amorphous InGaZnO₄ quenched at 270 K/ps, H atom (neighbours Ga at 1.59 Å (which has 4 O); nearest O at 2.49 and 2.60 Å) at an O vacancy holding one H (charge -1; as H on metal; the missing O was bonded to 2 In and 2 Ga; nearest metals Ga at 1.8 Å, Ga at 2.3 Å, In at 2.5 Å, Zn at 3.4 Å and In at 3.5 Å) | LAK on r2SCAN geometries (remark: such values missed their lab check, which had only other elements; a learned potential made the glass; the structure isn't a minimum in HSE06; it may ionize in a larger cell; metals trap two of the electrons, and in HSE06 such forms are almost never as stable as charge +1; includes a lasting rearrangement of the glass) | ²H quadrupolar coupling constant (C_Q) 0.062 MHz | quadrupolar asymmetry parameter η_Q 0.16